r2SCAN+rVV10 gives the reaction MeOH → OMe* + H* (dissociative adsorption) on bare α-quartz SiO2(0001), closed by siloxane bridges (1.44 nm² cell) (remark: one edge is a state of the slab's back) a vacuum-aligned highest occupied eigenvalue of the initial slab of -8.78 eV and an E<sub>LUMO</sub> − E<sub>vac</sub> of the slab before reaction of -2.26 eV.

r2SCAN+rVV10 predicts that the reaction AsH2C(CH3)3(g) → AsHC(CH3)3* + H* (dissociative adsorption) at facing atoms of two dimer rows (bare Si and bare Si) on clean Si(001)-2×1 (2.36 nm² cell) (remark: its k-points omit Γ, so the gap may be too wide) has a vacuum-aligned highest occupied eigenvalue of the initial slab of -5.35 eV and an E<sub>LUMO</sub> − E<sub>vac</sub> of the slab before reaction of -4.77 eV.